DFT results

Within vdW-DF-cx, the Cu3Sr(11-20) surface (space group #166) (8.3 Å thick layer) is found to have a surface formation energy of 1.33 J/m^2. Within r2SCAN-L, Co substituting for Pd in Ti6PdIn (space group Pm-3) (1 in 4) is found to have a density of states within about 0.4 eV of the Fermi energy of 1.311 states/eV per atom. Within MACE-MPA-0 (machine-learned potential), the Mo4V(0 1 0) surface (space group #12) (4.4 Å thick layer) is found to have a surface formation energy of 2.58 J/m^2. Within PBEsol, the neutral vacancy (VPo) in rhombohedral polonium (32-atom host supercell) is found to have a density of states within about 0.4 eV of the Fermi energy of 0.589 states/eV per atom. the AlZnNi4Zr2(10-10) surface (space group #164) (10.5 Å thick layer) was studied in MS-B86bl, where its electron work function equals 3.56 eV. The (100) surface of Cd3Zn2SeTe4 (space group I-4m2) (6.6 Å film) was studied in HSE06, where its E_vac − E_CBM equals 3.69 eV. the MnCs2F2Cl4(1 0 0) surface (space group #139) (3.4 Å thick layer) was studied in HSE06, where its E_vac − E_CBM equals 4.96 eV. Within r2SCAN+D3(BJ), BiSc2SbTe6 (space group #8) is found to have a computed lowest direct band-gap energy E_dir of 0.948 eV.